Computed values

Q: What does r²SCAN+rVV10 give for bulk rock salt (Fm-3m) MgO (remark: not checked against measurements)?
A: The volume per cation is 18.35 Å³.

Task: estimate the r²SCAN-D4//ωB97X-D3(BJ) result for the gas-phase dissociative ionization e⁻ + Zr(NMe2)(OH) → Zr(NMe2) + OH⁺ + 2 e⁻ (remark: not checked against measurements; a ground state's spin is unsure).
Answer: thermochemical threshold energy at 0 K 18.49 eV

Task: estimate the r²SCAN on r²SCAN+rVV10 geometries result for a surface N atom (bonded to 3 Si, and to Ru of the adsorbate; 1.1 Å below the adsorbate-free surface's top heavy atom) beside the adsorbed product of the step N-H* + Ru(EtCp)2 → N-Ru(EtCp)* + EtCpH on NH2- and NH-covered beta-phase Si3N4(0001) (6.0 and 6.0 per nm², respectively) (surface coverage 0.67 nm⁻²) (remark: the product may have lower forms).
Answer: Bader charge of N (ground state) -2.24 e and Bader charge of N (with the core hole, counting its charge) -1.71 e

Task: estimate the harmonic transition-state theory on RPBE//rev-vdW-DF2 result for MoOI2* → MoI2* + O* on Mo(321) (remark: the barrier may be far too high, as the path may not begin at the reactant's lowest pose).
Answer: log10 of the backward rate constant in s⁻¹ (300 °C, per site at unit coverages) 4.7

Task: estimate the HSE result for substitutional N at the O site in a-InGaZnO with In:Ga:Zn = 2:3:1 (for EF at the conduction band minimum and ½N2 and ½O2 reservoirs, at the oxygen site formerly bound to gallium at 1.81 and 1.87 Å and indium at 2.25 Å) (remark: a learned potential made the glass; not checked against measurements, and a related check on crystals missed; a single hole may be bound too weakly; one site in one model).
Answer: formation energy (charge 0) 4.71 eV

Q: What does DD-r²SCAN give for Cr on Zr's site in monoclinic ZrO2 (space group P21/c) (net spin 3 μB at charge -1 and 4 μB at charge -2)?
A: The mass-weighted displacement ΔQ between the charge states (-1/-2) is 5.99 amu^½ Å and the largest displacement of an atom between the charge states (-1/-2) is 0.67 Å.

Q: What does PBE0-D3(BJ)//ωB97X-D3(BJ) give for the gas-phase dissociative electron attachment e⁻ + Sn(OH)(dmamp) → Sn(OH)⁻ + dmamp (dmamp: 1-dimethylamino-2-methyl-2-propoxo) (remark: not checked against measurements)?
A: The thermochemical threshold energy at 0 K is 3.06 eV.

Q: What does r²SCAN give for the Al adatom on La-terminated C15 Al2La(331) (ideal cut, lowest-energy termination) (remark: not checked against measurements; a lower path may exist; uses lower magnetic states in which it wasn't relaxed; this ideal face wouldn't be stable in equilibrium)?
A: The Vineyard attempt frequency (across [-110]) is 56 THz and the magnitude of the saddle's imaginary frequency (across [-110]) is 3.2 THz.

Task: estimate the HSE result for Si on S's site in 2H-WS2 (space group P63/mmc) (remark: may be too deep).
Answer: zero phonon line (hole capture at charge -2) 1.25 eV, relaxation energy (hole capture at charge -2) 0.15 eV, mean phonon energy (hole capture at charge -2) 40 meV, lower bound on the Huang Rhys factor (hole capture at charge -2) 3.9, classical barrier to nonradiative capture (hole capture at charge -2) 1.98 eV and emission peak if radiative (hole capture at charge -2) 1.10 eV

Q: What does DD-RSH-CAM give for interstitial copper in 3R-moly disulfide (space group R3m) (remark: a lower state may be missing; this method missed its lab check)?
A: The highest stable charge is 1 e and the lowest stable charge is 0.00 e.

Q: What does rev-vdW-DF2 give for the reaction Ti(HBr)(NH)* → Ti(NH)* + HBr* on N/Ti-terminated TiN(100) (remark: freeing the products takes more than this barrier; a reactant or product has no intact minimum)?
A: The Ti-Br distance in the transition state (breaking bond) is 3.62 Å, the magnitude of the transition state's imaginary frequency (rigid slab) is 36 cm-1, the net Bader charge on the adsorbate in the transition state is -0.06 e and the zero-point correction to the forward barrier is 0.01 eV.

Q: What does r²SCAN-D4//PBE0-D3(BJ) give for the gas-phase reaction CH3CCCCH → CH2CCCCH + H?
A: The reaction enthalpy at 298 K is 332.4 kJ/mol.

Task: estimate the ωB97M-V/C-PCM//B3LYP-D4 result for the aqueous cleavage of the As-O bond of As(OH)2-OAs(OH)2 (a cluster model of the native oxide of a III-V compound of As) by HF2⁻ (3 further explicit waters, etchant at 1 mol/L, direct path with no adduct) (remark: this method missed its lab check).
Answer: Gibbs energy of the reactant complex relative to the separated reactants (25 °C) -0.6 kJ/mol, Gibbs energy of the transition state relative to the separated reactants (As-F forms, As-O breaks and H transfer, 25 °C) 49.2 kJ/mol and Gibbs energy of the product complex relative to the separated reactants (25 °C) 2.1 kJ/mol

Task: estimate the transition-state theory on HSE06-D3(BJ)//r²SCAN+rVV10 result for the reaction O-[C4H12NSi]* + Hf(OtBu)4 → O-Hf(OtBu)3* + [C4H12NSi]OtBu (Hf(OtBu)4 = tetrakis(tert-butoxo)hafnium) at a full inhibitor layer of bis(dimethylamino)dimethylsilane (bound by SiMe2(NMe2)2 + H* → SiC4H12N* + C2H7N; 2.1 per nm²), less one molecule per cell, on amorphous SiO2 with 4.1 OH/nm² (cell footprint 1.45 nm², gas pressure set to 10 Pa) (remark: not checked against measurements; crowded by its periodic images; from a constrained structure, not a true saddle; one patch of a glass that a learned potential made; the reference layer relaxed to a lower form; the slab has a lower form; with estimated vibrations).
Answer: log10 of the net rate per site in s⁻¹, ignoring competing reactions (150 °C) -18.0, log10 of the net rate per site in s⁻¹, ignoring competing reactions (250 °C) -15.6 and log10 of the net rate per site in s⁻¹, ignoring competing reactions (350 °C) -14.0

Q: What does GGA-PBEsol give for a single W adatom on Rh(111)?
A: The distance to the nearest Rh atom (at its lowest site) is 2.28 Å, the height above the clean surface's outermost atom (at its lowest site) is 1.66 Å, the Bader charge (at its lowest site) is 0.74 e, the magnitude of its Hirshfeld spin moment (at its lowest site) is 0.00 μB and the energy in the hcp hollow less that in the fcc hollow is -0.190 eV.

Task: estimate the transition-state theory on optB88-vdW//r²SCAN+rVV10 (no better than guessing on published processes) result for the initial uptake of MoCl5 after the inhibitor aniline (100 Pa; a full layer wherever it stays) on clean NiAl(110) vs. a-SiO2 with 4.1 OH/nm² (precursor pressure of 10 Pa) (remark: r2SCAN+rVV10 missed its lab check on sticking probabilities; first steps on ideal surfaces, not a film's selectivity; one patch of a glass that a learned potential made; the slab has a lower form; this approach missed its lab check on selectivity).
Answer: log10 of the uptake rate on NiAl(110) over that on SiO2 (250 °C) 0.0, log10 of the uptake rate on NiAl(110) over that on SiO2 (400 °C) 0.4 and log10 of the uptake rate on NiAl(110) over that on SiO2 (550 °C) 1.0

Task: estimate the LAK on r²SCAN geometries result for an O atom (bonded to 3 In and 1 Zn; 3.91 Å from the defect) at an O vacancy holding two H (charge 0; as two H on metals; the missing O was bonded to 2 Ga and 1 Zn; nearest metals Zn at 1.8 Å, Ga at 2.0 Å, Ga at 2.2 Å, In at 3.6 Å and Zn at 3.7 Å) in amorphous InGaZnO4 generated with a cooling rate of 270 K/ps (remark: such values missed their lab check; a learned potential made the glass; includes a lasting rearrangement of the glass).
Answer: quadrupole coupling C_Q of ¹⁷O -1.96 MHz

Q: What does scalar-relativistic PBE0 give for an isolated pair of neutral Rb and Sn atoms (lowest electronic state found, head-on collision, by centre-of-mass energy) (remark: not checked against measurements)?
A: The distance of closest approach (at 1 eV) is 2.417 Å, the distance of closest approach (at 3 eV) is 2.199 Å, the distance of closest approach (at 10 eV) is 1.857 Å, the distance of closest approach (at 30 eV) is 1.542 Å, the distance of closest approach (at 100 eV) is 1.207 Å and the distance of closest approach (at 300 eV) is 0.935 Å.

Task: estimate the r²SCAN result for the Si vacancy at the Lomer dislocation in cubic elemental silicon (space group Fd-3m) (Burgers vector 1/2⟨110⟩, line along ⟨110⟩, glide plane (001), core structure: 5/7 ring, one defect per 15.4 Å of line) (remark: not checked against measurements; the crystal between the cell's cores is strongly sheared).
Answer: transition level above the bulk valence band (+1/0, in the bulk) 0.03 eV, transition level above the bulk valence band (0/-1, in the bulk) 0.56 eV and transition level above the bulk valence band (-1/-2, in the bulk) 0.70 eV

Task: estimate the ωB97M-V//ωB97X-D3(BJ) result for gaseous TeCl(NEtMe) (name: chloro(ethylmethylamido)tellurium).
Answer: Te 5p share of the orbital emptied by vertical ionization 84 %, Cl 3p share of the orbital emptied by vertical ionization 13 % and root-mean-square radius of the orbital emptied by vertical ionization 1.8 Å

Task: estimate the rev-vdW-DF2//r²SCAN+rVV10 result for a rearranged form of bare monoclinic HfO2(001), after replacing 2.8 O per nm² by 2 F each (1.05 nm² cell).
Answer: shift of the vacuum level from the unmodified surface (against the potential deep in the slab) -0.02 eV

Task: estimate the r²SCAN result for a Ga atom (bonded to 4 O; 2.69 Å from the defect) at an O vacancy holding two H (charge +2; as one H on metal and a hydroxyl; the missing O was bonded to 2 In and 2 Zn; nearest metals In at 2.0 Å, Zn at 2.2 Å, In at 2.4 Å, Zn at 2.7 Å and Zn at 3.1 Å) in amorphous In-Ga-Zn oxide (In:Ga:Zn = 3:1:1) (remark: such values missed their lab check; a learned potential made the glass).
Answer: quadrupole coupling C_Q of ⁷¹Ga 18.1 MHz and field-gradient asymmetry η 0.57

Task: estimate the GGA-PBEsol result for Zn/Nb co-doped rocksalt GaN with 33.3% Zn and 16.7% Nb on the cation sites (fully relaxed, single Ga24Zn16Nb8N48 SQS) (remark: the same calculation in HSE06 missed its lab check).
Answer: calculated band gap (counting any defect levels) 1.07 eV

Q: What does rev-vdW-DF2 give for solid Al2(mmp)2Cl4 (hypothetical P21/c molecular crystal with 2 formula units in the primitive cell, packing taken from the Ga analog)?
A: The density is 1.511 g/cm³ and the lattice constant along the unique axis is 13.346 Å.